{"compound": "AgC6N5H4", "space_group": "P-1", "method": "r2SCAN+rVV10", "formation energy per atom [eV/atom]": 0.16}
{"compound": "Nb3B2", "space_group": "P4/mbm", "method": "PBEsol", "formation energy per atom [eV/atom]": -0.70}
{"compound": "BaRh2In5", "space_group": "Immm", "method": "r2SCAN", "formation energy per atom [eV/atom]": -0.53}
{"compound": "TlSbTe2", "space_group": "R-3m", "method": "r2SCANh", "formation energy per atom [eV/atom]": -0.25}
{"compound": "RaTaO2N", "space_group": "P4/mmm", "method": "r2SCAN+rVV10", "formation energy per atom [eV/atom]": -2.54}
{"compound": "Rb2MnF8", "space_group": "Pnma", "method": "r2SCAN+rVV10", "formation energy per atom [eV/atom]": -2.27}
{"compound": "Pt2S3", "space_group": "Pmmn", "method": "r2SCAN+rVV10", "formation energy per atom [eV/atom]": -0.24}
{"compound": "ordered Ta0.25Nb0.75", "space_group": "Pm-3n", "method": "r2SCAN", "formation energy per atom [eV/atom]": 0.06}
{"compound": "As3TeSe2", "space_group": "P-3m1", "method": "r2SCAN+D4", "formation energy per atom [eV/atom]": -0.04}
{"compound": "Sr3Zn3Ga", "space_group": "C2/m", "method": "r2SCAN", "formation energy per atom [eV/atom]": -0.29}
{"compound": "MgTi3N4", "space_group": "I4/mmm", "method": "r2SCAN", "formation energy per atom [eV/atom]": -1.77}
{"compound": "Cd3BeS4", "space_group": "I-42m", "method": "HSE06", "formation energy per atom [eV/atom]": -0.84}